DFT results

aluminum niobate (space group Cmcm)
functional: BLYP
theoretical E_g (direct): 3.556 eV

NbCo2NiSi5 (space group P3m1), +1.5% [1-100] uniaxial strain, lateral dimensions fixed
functional: r²SCAN
mean density of states in a window of roughly ±0.2 eV centred on E_F: 0.215 states/eV per atom
strain-induced change in total energy: 2.720 meV per atom
σ (uniaxial, tension positive): 4.518 GPa

GeBi2Se4, isolated sheet
functional: HSE
remark: doubtful
electron affinity: 4.7 eV

LiBGeS4 (space group C2)
functional: r²SCAN
cell volume per atom: 21 Å^3/atom

C2H5F6N2As (space group P21/c)
functional: r2SCAN+D3(BJ)
cell volume per atom: 10 Å^3/atom

MnCo2Pd8 (space group C2/m)
functional: GGA-PBEsol
mean density of states in a window of roughly ±0.4 eV centred on E_F: 1.133 states/eV per atom
spin polarization P close to the Fermi level: -36.09 %
maximum local spin moment: 3.790 μ_B

MnCu5Al (space group P4/mmm), using the MnAu5Al cell parameters
functional: HSE
mean density of states in a window of roughly ±0.4 eV centred on E_F: 0.304 states/eV per atom
maximum local spin moment: 4.706 μ_B

FeCuSi (space group Cmcm), at 8 GPa
functional: HSE
net magnetization: 0.0 μ_B/atom

LiTiCoSn (space group F-43m), using the LiTiRhSn cell parameters
functional: GGA-PBEsol
maximum local spin moment: 0.000 μ_B
VRH Poisson's ratio: 0.244
isotropic aggregate V_P: 4.941 km s⁻¹
v_t (polycrystal): 2.874 km s⁻¹
θ_D from the mean sound velocity: 384.6 K

RuIrO4 (space group Cmmm), +2% [010] uniaxial strain
functional: PET-OMat-S (machine-learned potential)
strain-induced change in total energy: 5.138 meV per atom
σ (uniaxial, tension positive): 7.499 GPa

MgCdRh8Zn4Si2 (space group I4/mmm)
functional: GGA-PBEsol
lowest zone-centre optic mode frequency (negative when imaginary): 58.74 cm^-1

CaHfPb2O6 (space group P4mm)
functional: r²SCAN
calculated density: 8.273 g/cc
mean NN distance: 2.147 angstrom
a: 4.116 angstrom
unit cell dimension c: 8.638 angstrom